Simulation summary

Within r2SCAN+SOC, CaNiGa6 (P4/mmm, no. 123) is found to have a mean density of states in a window of roughly ±0.2 eV centred on EF of 0.252 states/eV per atom. TiCo2Ni (I-4m2, no. 119) was studied in DFT (LDA), where its mean density of states in a window of roughly ±0.2 eV centred on EF equals 0.944 states/eV per atom, its ⟨vF⟩ equals 2.256 10⁵ m/s, its spin polarization ratio near the Fermi energy equals -50.69 % and its highest spin moment of any atom equals 1.104 μ_B. Within r2SCAN+SOC, PdPtB (P2/m, no. 10) ((001)-plane biaxial strain: +1.5%) is found to have a mean density of states in a window of roughly ±0.2 eV centred on EF of 0.275 states/eV per atom. Within DFT-r2SCAN, Ta6WSi (Pm-3) is found to have a mean density of states in a window of roughly ±0.2 eV centred on EF of 0.716 states/eV per atom, a G_VRH of 91.69 GPa, an E_Hill of 240.6 GPa, an elastic tensor component C11 of 350.4 GPa, an elastic tensor component C12 of 144.6 GPa and an elastic tensor component C44 of 84.88 GPa.